DFT results

## alpha-quartz germanium oxide [P3121, No. 152], complex formed by a Si dopant on a Ge site and a Hf dopant on a Ge site, charge +1, spin 1/2, about C1 symmetry, nucleus: O with 1 Ge at 1.74 Å and 1 Hf at 1.91 Å, 3.1 Å from the atom with the most spin
r²SCAN on HSE06 geometries results
remark: HSE06, which gave the structure, may spread the hole too far; in a test radical the isotropic part was over 25% off the all-electron value
¹⁷O isotropic hyperfine coupling constant: -8.89 MHz
anisotropic part b of the ¹⁷O hyperfine interaction (A∥ = a_iso + 2b): -11.4 MHz

## wurtzite AlN with Ga on 4.17% of the cation sites and Gd on 4.17% of the cation sites, stress-free, one quasi-random Al44Ga2Gd2N48 cell
hybrid DFT (HSE06) results
remark: this method missed its lab check; 4f levels left out
calculated energy gap (counting any defect levels): 5.15 eV